Simulation summary

With r2SCAN+rVV10, we obtain for ThIBr$_3$ (C2/m) a ΔE$_{hull}$ of 41 meV/atom, an E$_{coh}$ of 4.24 eV/atom, a density of 5.17 g/cm3 and a DFT+SOC formation energy of -1.786 eV/atom.
Calculations on the Mg$_{Ga}$–Ca$_{Ga}$ center in monoclinic Ga$_2$O$_3$ with PBE0 (remark: the host may rearrange around Ca_Ga–Mg_Ga(+1)) yield a (0/+) charge transition level above the VBM of 1.05 eV.
With HSE, we obtain for the CuBS$_2$(001) surface (P2$_1$) (CuS-terminated, with B beneath, from the bulk band edges) an electron affinity (EA) of 3.95 eV.
Calculations on the FeSe$_2$(100) surface (Pa$\bar{3}$) (Se-terminated, with Fe beneath, from the bulk band edges) with r²SCAN yield an electron affinity (EA) of 4.77 eV.
Calculations on the V$_2$P$_5$O$_{16}$(010) surface (P2/c) (terminated by 2 O, with 2 O beneath) with r²SCAN yield a surface energy σ of 1.09 J/m².
Calculations on the La$_{Zr}$–F$_{O}$ center in monoclinic ZrO$_2$ with HSE (remark: at or just beyond a band edge in HSE06) yield a (2-/0) charge transition level above the VBM of 5.25 eV and a (2-/0) charge transition level below the CBM of -0.05 eV.
With HSE, we obtain for the ZrSe$_3$(001) surface (P2$_1$/m) (terminated by 2 Se, with Zr beneath, from the bulk band edges) an E$_{vac}$ − E$_{VBM}$ of 5.80 eV.
With HSE, we obtain for F on O's site in BaZn3V2O8(OH)2 (R-3m) (site 18h at 0.16 0.84 0.56) (remark: By its imaginary polar vibration the perfect crystal would distort at 0 K, and these numbers are for the undistorted form) a (0/+) charge transition level above the VBM of 2.97 eV and a (0/+) charge transition level below the CBM of 1.69 eV.
Calculations on the BiScSe$_3$(10$\bar{2}$) surface (P2$_1$/m) (Se-terminated, with Se and Sc beneath, from the bulk band edges) with r2SCAN+rVV10 yield an electron affinity (EA) of 4.18 eV.
With r2SCAN+rVV10, we obtain for a neutral Se vacancy in HgCd4Se5 (R3m) (site 3a at 0 0 0.65, Se-rich) an E$_f$ of 1.78 eV.
With r²SCAN, we obtain for the orthorhombic Ru$_2$Si$_3$(110) surface (Si-terminated, with Si and 2 Ru beneath, from the bulk band edges) an E$_{vac}$ − E$_{VBM}$ of 4.87 eV.
Calculations on the (001) facet of In$_2$Te$_5$(II) (Te-terminated, with Te and In beneath, from the bulk band edges) with HSE yield an E$_{vac}$ − E$_{VBM}$ of 5.29 eV.
Calculations on the Ti$_{Mg}$–Sc$_{Mg}$ center in MgO with PBE0 yield an E$_b$ (energy cost of separating the pair) for (Sc$_{Mg}$-Ti$_{Mg}$)$^{3+}$ from Sc$_{Mg}^{+}$ + Ti$_{Mg}^{2+}$ of -0.89 eV, an E$_b$ (energy cost of separating the pair) for (Sc$_{Mg}$-Ti$_{Mg}$)$^{2+}$ from Sc$_{Mg}^{+}$ + Ti$_{Mg}^{+}$ of -0.41 eV, an E$_b$ (energy cost of separating the pair) for (Sc$_{Mg}$-Ti$_{Mg}$)$^{+}$ from Sc$_{Mg}^{+}$ + Ti$_{Mg}^{0}$ of 0.21 eV and an E$_b$ (energy cost of separating the pair) for (Sc$_{Mg}$-Ti$_{Mg}$)$^{0}$ from Sc$_{Mg}^{0}$ + Ti$_{Mg}^{0}$ of 0.80 eV.
Calculations on the CeOs$_4$B$_4$(110) surface (P4$_2$/n) (terminated by a half layer of Ce, with B beneath) with r²SCAN yield a surface energy σ of 2.41 J/m².
Calculations on the CeIr$_2$Si(101) surface (I4$_1$/amd) (Ce-terminated, with Ir, Si, Ir and Ce beneath) with r²SCAN yield a Ce magnetic moment (topmost sites, within atomic spheres) of 0.92 μ_B.
Calculations on V$_{Sc}$ in ScIn(BO$_3$)$_2$ (R$\bar{3}$) with r2SCAN with HSE06 band edges yield a zero-phonon energy for electron capture at a centre of charge -2 of 3.28 eV, a Franck–Condon relaxation energy on electron trapping by the -2 charge state of 1.25 eV, an avg. phonon energy (e⁻ capture at q = -2) of 92 meV, a Huang–Rhys factor (lower bound) for electron capture in the -2 charge state of 13.6, a classical CC-diagram barrier to nonradiative electron trapping by a defect of charge -2 of 0.82 eV and a peak photon energy emitted if electron capture by the -2 charge state is radiative of 2.03 eV.